First-principles data

1. monoclinic copper palladium oxide (Cu₂PdO₂) in P2/m: r²SCAN+U enthalpy of formation -0.50 eV atom⁻¹
2. Ca2PtO4 in P-62m: r2SCAN meta-GGA enthalpy of formation -2.18 eV atom⁻¹
3. orthorhombic cesium iridium tantalum oxide (CsIrTaO₆) in Imma: r2SCAN meta-GGA enthalpy of formation -1.93 eV atom⁻¹
4. zinc-blende BeO: r2SCAN meta-GGA enthalpy of formation -2.97 eV atom⁻¹; vs observed: BeO (α, P63mc): formation enthalpy = -145.4 kcal/mol (298 K)